DFT results

trigonal Mo$_{4}$SSe$_{5}$Te$_{2}$ [P3m1, trigonal], neutral molybdenum-site vacancy (site 3 of 4), 36-site supercell | r2SCAN+D3(BJ) (remark: doubtful: the moment doesn't fit the electron count, so bands are partly filled on this k-mesh) | net spin moment of the cell: 1.101 μB | largest spin moment on one atom: 0.128 μB
monoclinic In$_{4}$TeSe$_{2}$S [Pm, monoclinic], tin dopant on an indium site (site 4 of 8), substituted fraction x = 1/16 | r2SCAN+D3(BJ) (remark: doubtful: the moment doesn't fit the electron count, so bands are partly filled on this k-mesh) | net spin moment of the cell: 0.630 μB | largest spin moment on one atom: 0.094 μB
CuTa2O6 [Imm2], Ag substituting for Cu, 1 in 4 | HSE06 (remark: doubtful: a missing or small moment may come from starting with too little spin, or none) | net spin moment of the cell: 2 μB
rhombohedral SrBiFeTiO$_{6}$ [R3, rhombohedral], selenium dopant on an oxygen site (next to 1 Fe and 1 Ti), substituted fraction x = 1/24 | r2SCAN+rVV10 (remark: not the ground state) | net spin moment of the cell: 20 μB | largest spin moment on one atom: 3.897 μB